DFT results

- Al5 As7 B2 in R3m, No. 160: PET-OMAD-S (machine-learned potential) shear modulus (VRH average) 41.35 GPa, VRH-averaged elastic modulus E 105.3 GPa, second-order elastic constant C11 131.3 GPa, second-order elastic constant C12 48.40 GPa, second-order elastic constant C13 42.46 GPa, second-order elastic constant C33 170.3 GPa
- corundum V₂O₃: PBEsol maximum site-projected spin moment 1.018 μB; vs experiment: ordered moment = 1.2 μB (for V)
- Ga1 O4 V1 in Cmmm, No. 65: PBEsol enthalpy of formation -2.13 eV per atom
- Hf1 O8 Ti1 Zr2 in C222, No. 21, ε_[001] = -0.8%, uniaxial: PBEsol calculated VBM–CBM gap 3.06 eV
- Co1 Mn1 Se1 Te1 in P3m1, No. 156, +1.5% uniaxial deformation along [0001], cell otherwise fixed: PBEsol mean nearest-neighbour (NN) spacing 2.523 Å, smallest first-neighbour distance of cobalt 2.468 Å, longest Co bond length in the first coordination shell 2.634 Å
- As1 Br1 Hg1 Sr1 in Pmm2, No. 25: PBE enthalpy of formation -0.91 eV per atom
- Cd1 Te4 Zn3 in P4̄3m, No. 215: SevenNet-l3i5 (machine-learned potential) enthalpy of formation -0.47 eV per atom
- O6 Si2 Sn1 in C222, No. 21: PBE (remark: doubtful) harmonic average of the effective mass of holes over crystal directions 1.988 m₀
- O5 Si1 W1 in Amm2, No. 38: PBE N(E) within ~0.4 eV of EF 0.167 states/eV per atom
- Ba1 Rh2 in Fd3̄m, No. 227: MACE-MPA-0 (machine-learned potential) shear modulus (VRH average) 28.49 GPa, VRH-averaged elastic modulus E 77.41 GPa, second-order elastic constant C11 120.8 GPa, second-order elastic constant C12 76.26 GPa, second-order elastic constant C44 33.60 GPa, Poisson's ratio (Hill) 0.358
- Pd1 Se1 in P4₂/m, No. 84, +3% biaxial strain parallel to (001): PBE unit cell dimension a 7.043 Å, lattice constant c 6.800 Å, ρ_calc 7.302 g/cc, mean nearest-neighbour (NN) spacing 2.485 Å, smallest first-neighbour distance of palladium 2.474 Å, longest Pd bond length in the first coordination shell 2.534 Å; vs experiment: unstrained Pd1 Se1 (B34, P42/m): a = 6.73, c = 6.91 Å; unstrained Pd1 Se1 (P42/m): density = 7.8 g/cm³
- CdZn2O3 in Imm2, -0.75% biaxial strain in the (001) plane: r2SCAN E_strain 0.354 meV per atom, average in-plane stress (σxx + σyy)/2 (tensile > 0) -0.588 GPa